| compound | space group | system | method | result |
|---|---|---|---|---|
| BaBiO3 | Pm-3m | at 2 GPa | PBEsol | DOS near E_F (about ±0.2 eV) 0.160 states/eV per atom; G_H 64.68 GPa; E_Hill 166.2 GPa; second-order elastic constant C11 252.4 GPa; second-order elastic constant C12 66.61 GPa; second-order elastic constant C44 50.57 GPa |
| Mg1 Pb2 Se4 Zn1 | No. 47 | - | WC | DOS near E_F (about ±0.2 eV) 0.164 states/eV per atom |
| Au2 Ga2 Sn1 | No. 156 | - | PBEsol+D3 | DOS near E_F (about ±0.2 eV) 0.426 states/eV per atom |
| Cr1 Ir3 | No. 221 | under uniaxial strain of +1.5% in the [111] direction, other dimensions fixed | OFR2 | DOS near E_F (about ±0.2 eV) 0.721 states/eV per atom; average v_F 5.700 10⁵ m/s; DOS spin polarization near E_F 40.35 %; largest local magnetic moment (spin contribution) 1.980 μ_B; E_strain 6.355 meV per atom; longitudinal stress in uniaxial tension (+) or compression (−) 9.953 GPa |
| Pt3 Ti2 | No. 63 | - | BEEF-vdW | DOS near E_F (about ±0.2 eV) 0.658 states/eV per atom |
| TiPt2SSe5 | P3m1 | +3% biaxial strain in the (0001) plane, other dimensions held | rev-vdW-DF2 | DOS near E_F (about ±0.2 eV) 0.283 states/eV per atom; E_strain 20.49 meV per atom; ⟨σ_∥⟩ (tension positive) 5.030 GPa |
| Bi2 Cd1 Sn1 | No. 225 | - | PBEsol+D3(BJ) | DOS near E_F (about ±0.2 eV) 0.575 states/eV per atom; average v_F 8.657 10⁵ m/s |
| Mo4 W5 | No. 139 | +4.5% uniaxial strain parallel to [110] | r2SCAN | DOS near E_F (about ±0.2 eV) 0.468 states/eV per atom; E_strain 34.35 meV per atom; longitudinal stress in uniaxial tension (+) or compression (−) 15.32 GPa |
| Be2 Hf1 | No. 191 | - | r2SCAN | DOS near E_F (about ±0.2 eV) 0.489 states/eV per atom; average v_F 5.555 10⁵ m/s |
| Nb2 Pt1 Se6 | No. 12 | under an applied pressure of 3 GPa | GFN1-xTB (tight binding) | DOS near E_F (about ±0.2 eV) 0.429 states/eV per atom |
| Ba2BiVN4 | P4mm | at 4 GPa | PBEsol | DOS near E_F (about ±0.2 eV) 0.175 states/eV per atom |
| B2 HfRu | Pm-3m | +1.5% uniaxial strain along [111] | r2SCAN | DOS near E_F (about ±0.2 eV) 0.182 states/eV per atom; average v_F 7.680 10⁵ m/s; E_strain 2.524 meV per atom; longitudinal stress in uniaxial tension (+) or compression (−) 3.298 GPa |